Simulation summary

We ran PET-OMAD-S (machine-learned potential) on orthorhombic In3Pt4Tl [Fmmm] (remark: doubtful: it relaxed to a cell whose proportions differ from the given one's by over 8%) and found that its formation energy is -0.25 eV/atom.
We ran HSE on monoclinic Sn2Te8TiW [C2/m] (remark: doubtful: it includes the strain energy of another functional's geometry) and found that its formation energy is -0.21 eV/atom.
We ran MACE-MPA-0 (machine-learned potential) on rhombohedral Au2CZr2 [R-3m] and found that its formation energy is -0.60 eV/atom.
We ran HSE on rhombohedral Cs2O8S2Sr [R-3m] and found that its formation energy is -2.16 eV/atom.
When orthorhombic Al2NiRh [Pmma] is calculated with DFT-LDA (remark: doubtful: it includes the strain energy of another functional's geometry), the formation energy is -0.89 eV/atom.
We ran DFT-LDA on rhombohedral CoPdSi4 [R-3m] and found that its formation energy is -0.46 eV/atom.
When cubic AlMn6Ni [Pm-3] is calculated with MS-PBEl (remark: doubtful: it includes the strain energy of another functional's geometry), the formation energy is 0.20 eV/atom.
We ran r²SCAN on tetragonal tantalum(IV) selenide [P4_2/mnm] and found that its formation energy is -0.71 eV/atom.
We ran HSE on orthorhombic GeIrTi [Pnma] and found that its formation energy is -0.85 eV/atom.
When MnFe2In3 [P4/mmm] is calculated with GGA-PBEsol (remark: not the ground state), the formation energy is 0.28 eV/atom.
We ran r²SCAN on rhombohedral CrRh [R-3m] (remark: not the ground state; doubtful) and found that its formation energy is 0.23 eV/atom.
When CuPbMg2O4 [Pmm2] is calculated with r2SCAN+rVV10, the formation energy is -1.72 eV/atom.